rev-vdW-DF2 run on atomic O on N-precovered Mo(110) (7.1 N/nm²), 1.12 nm² cell (remark: the layer rearranges into a higher form than its reference, and a lower one may exist) finished: net QTAIM charge on the adsorbate = -1.04 e, work function shift upon adsorption = 0.06 eV, upper end of the adsorbate's harmonic vibrational spectrum = 527 1/cm